DFT results

[MACE-MPA-0 (machine-learned potential)] vanadium cobalt silicide VCoSi (Pnma), (010) facet, film thickness 5.3 Å: surface energy γ = 2.65 J m⁻²